Computed values

FeTa2F12 (P-1, No. 2) by r2SCAN+U+rVV10 → isochoric specific heat at 298 K 0.473 J/(g K)
AlGeSe3 (P-31m, No. 162) by r2SCAN+rVV10 → isochoric specific heat at 298 K 0.344 J/(g K)
Cs2LiScI6 (P-3m1, No. 164) by r2SCAN+rVV10 → isochoric specific heat at 298 K 0.226 J/(g K)
PdInF6 (P-1, No. 2) by DFT-r2SCAN → isochoric specific heat at 298 K 0.503 J/(g K)